First-principles data

1. LaAg2Bi2 (space group Cmcm): the RPA on the bulk modulus (on r2SCAN's orbitals) RPA bulk modulus 67.2 GPa